crystal	symmetry	case	functional	remark	result
corundum (Al2O3)	-	substitutional Cu impurity at the Al site, total spin moment of 2 μB in the 0 charge state and 1 μB in the -1 charge state	HSE06	-	transition level above valence band (0/-1) 2.57 eV; transition level below conduction band (0/-1) 5.54 eV
wurtzite GaN	P6_3mc	substitutional Be impurity at the Ga site neighboring a substitutional Mn impurity at the Ga site, charge +1, spin 1, about Cs symmetry, nucleus: Ga with 4 N at 1.93 to 2.01 Å, 3.2 Å from the atom with the most spin, mean of 2 alike	DD-PBE0 on HSE06 geometries	the isotropic part lacks core polarization	isotropic ⁶⁹Ga hyperfine coupling a 20.6 MHz; axial ⁶⁹Ga hyperfine coupling b (A∥ = a + 2b) 2.04 MHz
clean GaSb(110)	-	reaction PH2C(CH3)3(g) → PHC(CH3)3* + H* (dissociative adsorption; PHC(CH3)3 goes to the Ga atom and H to the Sb atom) at two bonded surface atoms (bare Ga and bare Sb), 1.58 nm² cell	transition-state theory on RPBE//r2SCAN+rVV10	r2SCAN+rVV10 missed its lab check on barriers	log10 of the rate constant of crossing the barrier in s⁻¹ (from the adsorbed state, 400 °C) 2.6
B1 MgO with 4 substitutional Be on the Mg sublattice per 16-formula-unit supercell	-	single quasirandom P1 structure, (001) thin film at a biaxial misfit strain of +2%, pseudocubic lattice parameters a ≤ b	r2SCAN+rVV10	this method missed its lab check; r2SCAN+rVV10 missed a lab check of how strain shifts anatase's soft mode	soft-mode frequency along c 509 cm-1; soft-mode share of the ionic permittivity along c 0.07
transition state of the gas-phase oxidative addition Rh(hfac)(CO)2 + HI → RhH(hfac)I(CO)2	-	singlet path; hfac: hexafluoroacetylacetonate	ωB97X-D3(BJ)	-	magnitude of the imaginary frequency 177 cm-1; total Hirshfeld charge on the first reactant's atoms 0.06 e
bare cubic TaN(100), distorted	-	C atom (bonded to 3 H and N; one of 8 alike) of intact adsorbed Hf(NMe2)4, coverage 0.65 per nm²	r2SCAN on r2SCAN+rVV10 geometries	the thin slab distorts; the surface is metastable, as it has a lower form; the hole is probably overscreened in this small cell; a charge-transfer final state, so the main line may lie higher	Bader charge of C (with the core hole, counting its charge) -0.78 e; adsorbate's gain of Bader electrons with the core hole (which overstates the charge transfer) 0.79
gas-phase activation of HF by Rh(acac)(CO) to give the oxidative-addition product RhH(acac)F(CO)	-	acac: acetylacetonate	transition-state theory with Eckart tunneling on ωB97M-V//ωB97X-D3(BJ)	this method missed its lab check on rates; may be far slower at low pressure	log10 of the reaction probability per collision (100 °C, high-pressure limit) -6.5; log10 of the reaction probability per collision (200 °C, high-pressure limit) -6.0; log10 of the reaction probability per collision (300 °C, high-pressure limit) -5.7; log10 of the reaction probability per collision (400 °C, high-pressure limit) -5.4
(2×1) phase of Cl-covered Ge(001)	-	reaction P(SiH3)3(g) + Cl* → P(SiH3)2* + SiH3Cl(g) (exchange with a surface group; the two bonds swap partners) at a surface Sn atom next to Ge, in-plane supercell area 2.56 nm²	transition-state theory on ωB97M-V//r2SCAN+rVV10 with a CCSD(T) cluster correction	not checked against measurements	log10 of the rate of crossing the barrier in s⁻¹ (from the gas at 1 Torr, per free site, 300 °C) -2.3; log10 of the rate of crossing the barrier in s⁻¹ (from the gas at 1 Torr, per free site, 400 °C) -2.0; log10 of the rate of crossing the barrier in s⁻¹ (from the gas at 1 Torr, per free site, 500 °C) -1.9; log10 of the rate constant of crossing the barrier in s⁻¹ (from the adsorbed state, 300 °C) 5.9; log10 of the rate constant of crossing the barrier in s⁻¹ (from the adsorbed state, 400 °C) 6.9; log10 of the rate constant of crossing the barrier in s⁻¹ (from the adsorbed state, 500 °C) 7.6
reactant complex of the gas-phase protolysis Ni(EtCp)2 + HCOOH → Ni(EtCp)(HCOO) + EtCpH	-	triplet; EtCpH: 1-ethylcyclopentadiene	ωB97X-D3(BJ)	-	Ni-C distance (bond that the reaction breaks) 2.19 Å; Ni-C Mayer bond order (bond that the reaction breaks) 1.77; H-O distance (bond that the reaction breaks) 0.98 Å; H-O Mayer bond order (bond that the reaction breaks) 0.92; Ni-O distance (bond that the reaction forms) 4.99 Å; Ni-O Mayer bond order (bond that the reaction forms) 0.00
otherwise H-terminated Si(111)	-	reaction Si3H8(g) → Si2H5* + SiH3* (dissociative adsorption) at two neighbouring top atoms (bare Si and bare Si), in-plane supercell area 1.15 nm²	transition-state theory on RPBE//r2SCAN+rVV10	r2SCAN+rVV10 missed its lab check on barriers; a lower path may exist	log10 of the rate of crossing the barrier in s⁻¹ (from the gas at 1 Torr, per free site, 400 °C) -5.8; log10 of the rate of crossing the barrier in s⁻¹ (from the gas at 1 Torr, per free site, 600 °C) -4.1; log10 of the rate of crossing the barrier in s⁻¹ (from the gas at 1 Torr, per free site, 800 °C) -3.1; log10 of the rate of crossing the barrier in s⁻¹ (from the gas at 1 Torr, per free site, 1000 °C) -2.3
Si monovacancy near the interface between Si2N2O and Si(001)	-	depth 7.8 Å in Si (interface 1), site coordinated by 4 Si	HSE06	one site in one model	net spin moment (charge state -2) 0.00 μB; shortest distance across the vacancy, Si-Si (charge state -2) 2.61 Å
HfZrO4	Cmmm	Sc on Zr's site	r2SCAN with HSE06 band edges	this method missed its lab check	highest stable charge 1 e; lowest stable charge -1 e
scission of the Hf–O linkage in Hf(OH)3–OY(OH)2(H2O) (cluster representing doped or mixed HfO2) by the OH⁻ anion in water	-	microsolvated by 3 additional H2O, c(etchant) = 1 mol/L, bond hydrolysis	PBE0-D3(BJ)/SMD//B3LYP-D4	this method missed its lab check; includes the metal's uptake of water; the metal may hold too few waters; forms with a further bridge, which can be much lower, were left out	Gibbs energy of the transition state relative to the separated reactants (Hf-O breaks, 25 °C) -49.4 kJ/mol; Gibbs energy of the product complex relative to the separated reactants (25 °C) -74.0 kJ/mol
H2 on NiSi2(111) with Si termination and an Cl precoverage of 9.5 per nm²	-	slab cell with a surface area of 1.15 nm²	rev-vdW-DF2	this method missed its lab check on clean surfaces; the surface itself rearranges	adsorption energy (negative if bound) -0.05 eV; change in adsorption energy from the clean surface (positive if weaker) 0.00 eV
cubic Ir	Fm-3m	brittle cleavage on a (111) plane containing an interstitial oxygen layer, O coverage 3.91 atoms nm⁻² or 1 per 4 primitive 1×1 cells, no net cell charge, cleavage through a 2.22 Å interlayer gap	r²SCAN	-	traction (at a rigid opening of 2.2 Å) 2.75 GPa
additional yttrium atom in an amorphous SiBCN matrix containing 8% hydrogen	-	electron chemical potential at midgap	r2SCAN+rVV10 on r2SCAN geometries	not checked against measurements; the glass is a bond-switching model; the cell was lower at charge 0, which isn't counted; the guest binds to a flaw of the glass in some cells	most stable charge state 1 e
cubic C	Fd-3m	As at a substitutional site neighboring Mg at a substitutional site, charge 0, spin 1/2, about C3v symmetry, nucleus: C with 3 C at 1.52 to 1.53 Å and 1 As at 1.83 Å, 1.83 Å from the atom with the most spin, mean of 3 alike	HSE06	-	isotropic ¹³C hyperfine coupling a 10.3 MHz; axial ¹³C hyperfine coupling b (A∥ = a + 2b) 2.70 MHz; net spin on the atom (in its Voronoi cell) 0.023 electrons; net s spin on the atom (in its PAW sphere) 0.002 electrons; net p spin on the atom (in its PAW sphere) 0.010 electrons
Zn adatom on Ru(10-10)	-	-	transition-state theory on RPBE with PBEsol's prefactor	the same calculation in r2SCAN+rVV10 missed its lab check on barriers; the program warned about an electronic state; the slab's magnetism may be an artefact	rate per path of hopping in the easiest direction (25 °C) 5.1e+08 s⁻¹; rate per path of hopping in the easiest direction (100 °C) 3.1e+09 s⁻¹; rate per path of hopping in the easiest direction (250 °C) 2.5e+10 s⁻¹; rate per path of hopping in the easiest direction (400 °C) 7.7e+10 s⁻¹
gas-phase abstraction Nb(N(CH3)2)5 + OH → Nb(CH3NCH2)(N(CH3)2)4 + H2O	-	-	collision theory for hard spheres 5 Å across	not checked against measurements; no saddle was found, and the real rate may be far lower	log10 of an upper bound on the rate constant in cm³ molecule⁻¹ s⁻¹ (100 °C, high-pressure limit) -9.3; log10 of an upper bound on the rate constant in cm³ molecule⁻¹ s⁻¹ (200 °C, high-pressure limit) -9.2; log10 of an upper bound on the rate constant in cm³ molecule⁻¹ s⁻¹ (300 °C, high-pressure limit) -9.2; log10 of an upper bound on the rate constant in cm³ molecule⁻¹ s⁻¹ (400 °C, high-pressure limit) -9.1
CuAu-I ordered GaInAs2	-	substitutional Fe impurity at the Ga site, total spin moment of 5 μB in the 0 charge state and 4 μB in the -1 charge state	HSE06	such values missed their lab check	relaxation energy (charge 0, from the geometry of charge -1) 0.09 eV; Huang Rhys factor (charge 0, from the geometry of charge -1) 4.7; effective phonon energy (charge 0, along the 0/-1 configuration coordinate) 18 meV; relaxation energy (charge -1, from the geometry of charge 0) 0.09 eV; Huang Rhys factor (charge -1, from the geometry of charge 0) 4.7; effective phonon energy (charge -1, along the 0/-1 configuration coordinate) 19 meV
aqueous scission of the silicon–nitrogen bond in SiF3-N(CH3)2 (a molecular model for SiCN) by HF in the presence of H3O⁺	-	extra explicit H2O: 3, etchant: 1 mol/L, preassociated, mechanism: associative	PBE0-D3(BJ)/SMD//B3LYP-D4	this method missed its lab check	Gibbs energy of the reactant complex relative to the separated reactants (25 °C) 25.8 kJ/mol; Gibbs energy of the first transition state relative to the separated reactants (Si-F forms and 2 H transfers, 25 °C) 39.4 kJ/mol; Gibbs energy of the first intermediate relative to the separated reactants (adduct, 25 °C) -60.0 kJ/mol; Gibbs energy of the second transition state relative to the separated reactants (Si-O forms, 25 °C) -36.4 kJ/mol; Gibbs energy of the second intermediate relative to the separated reactants (adduct, 25 °C) -56.8 kJ/mol; Gibbs energy of the third transition state relative to the separated reactants (Si-N breaks and H transfer, 25 °C) 13.2 kJ/mol
interstitial O near SiO2 on the (0001)/(000-1) faces of 4H-SiC, model 3	-	4H-SiC (0001) Si-face/SiO2, interface 1, 4.6 Å into the 4H-SiC, charge 0 bonded to 1 C and 1 Si, charge -2 bonded to 3 Si	HISS	one site in one model; one charge is only metastable; the same calculation in HSE06 missed its lab check	transition level above valence band of 4H-SiC (0/-1) 3.94 eV
a-In–Ga–Zn–O with cation ratio In:Ga:Zn = 3:1:1	-	Ga atom (bonded to 4 O; 3.20 Å from the defect) at interstitial H (charge -1; as H on metal; nearest metals In at 1.9 Å, In at 1.9 Å, Ga at 3.2 Å, Ga at 3.3 Å and Ga at 3.3 Å)	LAK on r2SCAN geometries	such values missed their lab check; a learned potential made the glass; usually not the lowest form at this charge	quadrupole coupling C_Q of ⁷¹Ga -18.8 MHz
RuO4 adsorbed on bare Pt(111)	-	coverage 0.94 per nm², intact	rev-vdW-DF2	-	shortest bond from adsorbate O to surface Pt 2.04 Å
diamond-cubic Ge	-	Al at a substitutional site neighboring N at a substitutional site, at the measured lattice, charge -1, spin 1/2, about Cs symmetry, nucleus: Ge with 4 Ge at 2.45 Å, 6.22 Å from the atom with the most spin	HSE06	this charge is never the stable one	net spin on the atom (in its Voronoi cell) 0.019 electrons; net s spin on the atom (in its PAW sphere) 0.003 electrons; net p spin on the atom (in its PAW sphere) 0.008 electrons
bare monoclinic HfO2(-111)	-	Cl atom (bonded to 2 Hf of the surface) of the adsorbed product of the step SiCl4 → SiCl3* + Cl*, coverage 0.76 per nm²	PBEsol ΔSCF on r2SCAN+rVV10 geometries	its lab check passed, but had no case like this; the product may have lower forms	core-level Cl 2p3/2 binding energy (from the vacuum level of the adsorbate-free surface, calibrated to one measured line) 203.47 eV
monoclinic ZnGaInO4	P2/m	substitutional Mg impurity at the Zn site neighboring the F interstitial, cation-ordered structure, total magnetic moment 1 μB for q = 0 and 0 μB for q = -1	r²SCAN	the same atoms are lower as another defect; such values missed their lab check	effective phonon energy (charge 0, along the 0/-1 configuration coordinate) 22 meV; relaxation energy (charge -1, from the geometry of charge 0) 0.41 eV; Huang Rhys factor (charge -1, from the geometry of charge 0) 9.3; effective phonon energy (charge -1, along the 0/-1 configuration coordinate) 27 meV; emission width at 0 K (electron capture at charge 0) 0.36 eV
wurtzite CdS, space group P6₃mc (No. 186), doped with In at 2.78% of the Cd sites (5.5×10^20 cm^-3)	-	periodic dopant array, charge state q = 0, cell fixed to the undoped r2SCAN+rVV10 lattice, no SOC	TASK on r2SCAN geometries	the same calculation in HSE06 missed its lab check; the mass is rough, as the band is strongly mixed	optical effective mass of the electrons 0.459 m_e; unscreened plasma energy 1.29 eV
transition state for diffusion of F into the Al-terminated θ-CuAl2(001) surface	-	θ_F = 1.4 atoms/nm², between the lowest energy minima in the depth ranges 0–2.15 Å and 2.15–5 Å	rev-vdW-DF2	-	height of F above the clean surface's top atoms -3.03 Å; distance from F to the nearest Al 1.91 Å; Bader charge of F -1.08 e
hydroxyl-covered anatase TiO2(001) with a terminal OH density of 4.7 × 10¹⁴ cm⁻²	-	surface Ti atom (bonded to 6 O; 1.5 Å below the adsorbate-free surface's top heavy atom) beside intact adsorbed SiCl4, surface coverage 0.78 nm⁻²	HSE06 ΔSCF on r2SCAN+rVV10 geometries	its lab check passed, but had no case like this; the real surface's full reconstruction is left out; less sure, as electrons probably drifted into a level that the hole pulls down; less sure for a transition metal in a compound	core-level Ti 2p3/2 binding-energy shift (relative to the substrate's own line) -0.19 eV
hydroxylated wurtzite ZnO(10-10) (OH_t 3.0 nm⁻², OH_br 3.0 nm⁻², H2O 3.0 nm⁻²)	-	C atom (in C4H13N2Si; bonded to 3 H and N; one of 4 alike) of the adsorbed product of the step O-H* + SiH(NMe2)3 → O-SiH(NMe2)2* + HNMe2, surface coverage 0.75 nm⁻²	r2SCAN ΔSCF on r2SCAN+rVV10 geometries	not checked against measurements; the product may have lower forms	core-level C 1s binding-energy shift (relative to C bonded to 3 H and N in gaseous SiH(NMe2)3) -0.70 eV; initial-state part of the C 1s shift (relative to C bonded to 3 H and N in gaseous SiH(NMe2)3) 0.29 eV; final-state (screening) part of the C 1s shift (relative to C bonded to 3 H and N in gaseous SiH(NMe2)3) -0.99 eV
a Si dangling bond (backed by one Ge, one O and one Si) near the interface of HfO2/SiO2 on Si0.5Ge0.5(001) strained to Si	-	0.4 Å into the Si0.5Ge0.5 from interface 4, the lower (001) face of Si0.5Ge0.5 against SiO2, total charge 0, reaction: among the atoms of Si• + HF, a step that breaks Hf-F and forms Si-F	r²SCAN	one path at one site in one model; the reactants have a lower arrangement; the products have a lower arrangement; not checked against measurements	reaction energy (final less initial state) 0.83 eV